Simulation summary

1. a-InGaO (In:Ga = 2:1), O atom (bonded to 2 In and 1 Ga; 2.55 Å from the defect) at an O vacancy holding one H (charge -1; as H on metal; the missing O was bonded to 1 In and 2 Ga; nearest metals Ga at 1.8 Å, Ga at 2.0 Å, In at 2.4 Å, Ga at 2.8 Å and In at 3.1 Å): DFT-r2SCAN (remark: not checked against measurements; a learned potential made the glass; it may ionize in a larger cell; metals trap two of the electrons, and in HSE06 such forms are almost never as stable as charge +1; without the cell's charged background, about 0.2 eV higher per unit of positive charge; with the core hole its sign may differ) initial-state O 1s binding-energy shift (relative to its element's mean in the defect-free film) -0.55 eV, initial-state O 1s binding-energy shift (relative to the same atom without the defect) -0.27 eV
2. a-GaZnO (Ga:Zn = 1:2), O atom (bonded to 2 Ga and 1 Zn; 3.76 Å from the defect) at interstitial H (charge -1; as a hydroxyl; nearest metals Ga at 2.3 Å, Ga at 2.5 Å, Ga at 2.5 Å, Zn at 3.0 Å and Zn at 3.5 Å): DFT-r2SCAN (remark: not checked against measurements; a learned potential made the glass; metals trap two of the electrons, and in HSE06 such forms are almost never as stable as charge +1; without the cell's charged background, about 0.2 eV higher per unit of positive charge; with the core hole its sign may differ) initial-state O 1s binding-energy shift (relative to its element's mean in the defect-free film) -0.04 eV, initial-state O 1s binding-energy shift (relative to the same atom without the defect) -0.07 eV
3. amorphous In-Zn oxide (In:Zn = 1:3), O atom (bonded to 4 Zn; 3.88 Å from the defect) at an O vacancy holding one H (charge -1; as H on metal; the missing O was bonded to 3 In and 1 Zn; nearest metals In at 1.6 Å, In at 2.0 Å, Zn at 2.3 Å, In at 2.7 Å and In at 3.6 Å): DFT-r2SCAN (remark: not checked against measurements; a learned potential made the glass; it may ionize in a larger cell; metals trap two of the electrons, and in HSE06 such forms are almost never as stable as charge +1; without the cell's charged background, about 0.2 eV higher per unit of positive charge; with the core hole its sign may differ) initial-state O 1s binding-energy shift (relative to its element's mean in the defect-free film) -0.23 eV, initial-state O 1s binding-energy shift (relative to the same atom without the defect) -0.05 eV
4. a-InGaO (In:Ga = 1:1), O atom (bonded to 2 Ga; 2.33 Å from the defect) at an O vacancy with one H 2.5 Å away (charge -1; as H on metal; the missing O was bonded to 3 In; the metals nearest to the vacant site are In at 1.6 Å, In at 1.9 Å, In at 2.2 Å, Ga at 3.2 Å and In at 3.5 Å): DFT-r2SCAN (remark: not checked against measurements; a learned potential made the glass; metals trap two of the electrons, and in HSE06 such forms are almost never as stable as charge +1; without the cell's charged background, about 0.2 eV higher per unit of positive charge; with the core hole its sign may differ) initial-state O 1s binding-energy shift (relative to its element's mean in the defect-free film) -0.62 eV, initial-state O 1s binding-energy shift (relative to the same atom without the defect) -0.32 eV
5. a-GaZnO (Ga:Zn = 1:5), O atom (bonded to 4 Zn; 3.24 Å from the defect) at an O vacancy (charge 0; the missing O was bonded to 4 Zn; nearest metals Zn at 1.6 Å, Zn at 1.7 Å, Zn at 1.7 Å, Zn at 2.0 Å and Zn at 3.1 Å): DFT-r2SCAN (remark: not checked against measurements; a learned potential made the glass; with the core hole its sign may differ) initial-state O 1s binding-energy shift (relative to its element's mean in the defect-free film) 0.03 eV, initial-state O 1s binding-energy shift (relative to the same atom without the defect) 0.02 eV
6. amorphous multicomponent oxide with In, Ga and Zn cations in a mole ratio of 2:1:2, O atom (bonded to 2 In and 1 Zn; 3.01 Å from the defect) at interstitial H (charge -1; as H on metal; nearest metals Zn at 1.6 Å, In at 2.1 Å, In at 2.6 Å, In at 3.0 Å and In at 3.4 Å): DFT-r2SCAN (remark: not checked against measurements; a learned potential made the glass; usually not the lowest form at this charge; without the cell's charged background, about 0.2 eV higher per unit of positive charge; with the core hole its sign may differ) initial-state O 1s binding-energy shift (relative to its element's mean in the defect-free film) -0.42 eV, initial-state O 1s binding-energy shift (relative to the same atom without the defect) -0.20 eV
7. amorphous multicomponent oxide with In, Ga and Zn cations in a mole ratio of 3:2:1, O atom (bonded to 2 In and 2 Ga; 3.11 Å from the defect) at an O vacancy (charge +2; the missing O was bonded to 1 In, 2 Ga and 1 Zn; nearest metals Zn at 2.4 Å, Ga at 2.5 Å, In at 2.8 Å, Ga at 2.9 Å and Ga at 3.5 Å): DFT-r2SCAN (remark: not checked against measurements; a learned potential made the glass; without the cell's charged background, about 0.2 eV higher per unit of positive charge; with the core hole its sign may differ) initial-state O 1s binding-energy shift (relative to its element's mean in the defect-free film) 0.78 eV, initial-state O 1s binding-energy shift (relative to the same atom without the defect) 0.24 eV
8. amorphous multicomponent oxide with In, Ga and Zn cations in a mole ratio of 2:1:3, O atom (of a hydroxyl; neighbours Zn at 2.10 Å (which has 4 O), In at 2.24 Å (6 O), In at 2.30 Å (6 O); H at 0.984 Å; 0.98 Å from the defect) at interstitial H (charge +1; as a hydroxyl; nearest metals Zn at 2.4 Å, Zn at 2.4 Å, In at 2.5 Å, In at 2.6 Å and In at 2.7 Å): DFT-r2SCAN (remark: not checked against measurements; a learned potential made the glass; without the cell's charged background, about 0.2 eV higher per unit of positive charge; with the core hole its sign may differ) initial-state O 1s binding-energy shift (relative to its element's mean in the defect-free film) 0.93 eV, initial-state O 1s binding-energy shift (relative to the same atom without the defect) 1.37 eV
9. a-InZnO (In:Zn = 5:1), O atom (neighbours In at 2.10 Å (which has 5 O), In at 2.14 Å (5 O), In at 2.20 Å (5 O), In at 2.55 Å (7 O)), melt-quench model no. 3, without defects: DFT-r2SCAN (remark: not checked against measurements; a learned potential made the glass) initial-state O 1s binding-energy shift (relative to its element's mean in the defect-free film) 0.16 eV
10. amorphous multicomponent oxide with In, Ga and Zn cations in a mole ratio of 1:1:4, O atom (bonded to 1 Ga and 3 Zn; 3.31 Å from the defect) at an O vacancy with one H 3.8 Å away (charge -1; as H on metal; the missing O was bonded to 1 In, 1 Ga and 2 Zn; the metals nearest to the vacant site are Zn at 1.6 Å, In at 1.6 Å, Zn at 2.1 Å, Zn at 2.4 Å and Ga at 2.9 Å): DFT-r2SCAN (remark: not checked against measurements; a learned potential made the glass; it may ionize in a larger cell; metals trap two of the electrons, and in HSE06 such forms are almost never as stable as charge +1; without the cell's charged background, about 0.2 eV higher per unit of positive charge; with the core hole its sign may differ) initial-state O 1s binding-energy shift (relative to its element's mean in the defect-free film) 0.60 eV, initial-state O 1s binding-energy shift (relative to the same atom without the defect) 0.12 eV
11. amorphous multicomponent oxide with In, Ga and Zn cations in a mole ratio of 3:1:1, O atom (bonded to 1 In, 1 Ga and 2 Zn; 3.28 Å from the defect) at an O vacancy (charge 0; the missing O was bonded to 2 In and 2 Zn; nearest metals In at 1.6 Å, In at 1.8 Å, Zn at 2.3 Å, Zn at 2.5 Å and Zn at 3.2 Å): DFT-r2SCAN (remark: not checked against measurements; a learned potential made the glass; includes a lasting rearrangement of the glass; with the core hole its sign may differ) initial-state O 1s binding-energy shift (relative to its element's mean in the defect-free film) 0.59 eV, initial-state O 1s binding-energy shift (relative to the same atom without the defect) 0.20 eV
12. reduced-density amorphous InGaZnO₄ (ρ = 5.53 g cm⁻³), O atom (bonded to 2 In and 1 Zn; 3.10 Å from the defect) at an O vacancy holding two H (charge 0; as two H on metals; the missing O was bonded to 3 In and 1 Ga; nearest metals Ga at 1.9 Å, In at 2.3 Å, In at 2.4 Å, In at 2.8 Å and Zn at 3.3 Å): DFT-r2SCAN (remark: not checked against measurements; a learned potential made the glass; includes a lasting rearrangement of the glass; with the core hole its sign may differ) initial-state O 1s binding-energy shift (relative to its element's mean in the defect-free film) -0.27 eV, initial-state O 1s binding-energy shift (relative to the same atom without the defect) -0.01 eV
13. a-InZnO (In:Zn = 1:2), O atom (bonded to 3 Zn; 2.53 Å from the defect) at an O vacancy holding one H (charge -1; as H on metal; the missing O was bonded to 3 Zn; nearest metals Zn at 1.7 Å, Zn at 1.7 Å, Zn at 2.8 Å, Zn at 3.1 Å and In at 3.1 Å): DFT-r2SCAN (remark: not checked against measurements; a learned potential made the glass; it may ionize in a larger cell; metals trap two of the electrons, and in HSE06 such forms are almost never as stable as charge +1; includes a lasting rearrangement of the glass; without the cell's charged background, about 0.2 eV higher per unit of positive charge; with the core hole its sign may differ) initial-state O 1s binding-energy shift (relative to its element's mean in the defect-free film) -0.67 eV, initial-state O 1s binding-energy shift (relative to the same atom without the defect) -0.28 eV
14. amorphous multicomponent oxide with In, Ga and Zn cations in a mole ratio of 5:1:6, O atom (bonded to 1 In and 3 Zn; 2.97 Å from the defect) at interstitial H (charge -1; as H on metal; nearest metals Zn at 1.7 Å, Zn at 1.8 Å, Zn at 2.9 Å, Zn at 2.9 Å and In at 3.1 Å): DFT-r2SCAN (remark: not checked against measurements; a learned potential made the glass; usually not the lowest form at this charge; without the cell's charged background, about 0.2 eV higher per unit of positive charge; with the core hole its sign may differ) initial-state O 1s binding-energy shift (relative to its element's mean in the defect-free film) -0.14 eV, initial-state O 1s binding-energy shift (relative to the same atom without the defect) -0.06 eV
15. a-InZnO (In:Zn = 2:1), O atom (bonded to 3 In and 1 Zn; 3.53 Å from the defect) at interstitial H (charge -1; as a hydroxyl; nearest metals Zn at 2.3 Å, Zn at 2.4 Å, Zn at 2.7 Å, In at 2.7 Å and In at 3.0 Å): DFT-r2SCAN (remark: not checked against measurements; a learned potential made the glass; it may ionize in a larger cell; metals trap two of the electrons, and in HSE06 such forms are almost never as stable as charge +1; without the cell's charged background, about 0.2 eV higher per unit of positive charge; with the core hole its sign may differ) initial-state O 1s binding-energy shift (relative to its element's mean in the defect-free film) 0.54 eV, initial-state O 1s binding-energy shift (relative to the same atom without the defect) 0.31 eV
16. amorphous multicomponent oxide with In, Ga and Zn cations in a mole ratio of 1:3:6, O atom (bonded to 2 In and 2 Zn; 2.72 Å from the defect) (the lower in shift of 2 such) at an O vacancy holding two H (charge 0; as two H on metals; the missing O was bonded to 3 In and 1 Zn; nearest metals Zn at 2.3 Å, In at 2.3 Å, In at 2.4 Å, In at 2.5 Å and In at 3.0 Å): DFT-r2SCAN (remark: not checked against measurements; a learned potential made the glass; with the core hole its sign may differ) initial-state O 1s binding-energy shift (relative to its element's mean in the defect-free film) -0.38 eV, initial-state O 1s binding-energy shift (relative to the same atom without the defect) 0.15 eV